Simulation summary

Compound & Symmetry & System & Method & Remark & Result \\
\hline
Al4 Fe3 Rh1 & P4/mmm & - & r2SCAN & - & Fe 3d contribution to N(E$_F$) in states per eV per Fe atom 0.46; Rh 4d contribution to N(E$_F$) in states per eV per Rh atom 0.15; Al 3p contribution to N(E$_F$) in states per eV per Al atom 0.094 \\
Ca6 Ga1 N5 & P6$_3$/mcm & Ga-on-N antisite defect (GaN), site 6g at 0.7 0 0.25 & r2SCAN with HSE06 band edges & further charges may be stable & (4+/3+) charge transition level above the VBM 0.38 eV; (4+/3+) charge transition level below the CBM 1.25 eV \\
Cu1 Ir1 Zn4 & Cmcm & - & r2SCAN & - & principal EFG component V$_{zz}$ at the Ir site -3.34 ×10²¹ V/m²; Ir-site field-gradient asymmetry parameter 0.65; absolute value of eQV_zz/h at the iridium nucleus 65.9 MHz; highest-frequency Ir NQR line 35.2 MHz \\
B6 Mg4 O12 S1 & I$\bar{4}$3m & holes & HSE06 + SOC & - & thermoelectric power at 300 K and a carrier density of 1e+18 cm⁻³ 707 uV/K; thermoelectric power at 300 K and a carrier density of 1e+19 cm⁻³ 510 uV/K; thermoelectric power at 300 K and a carrier density of 1e+20 cm⁻³ 315 uV/K; thermoelectric power at 300 K and a carrier density of 1e+21 cm⁻³ 145 uV/K \\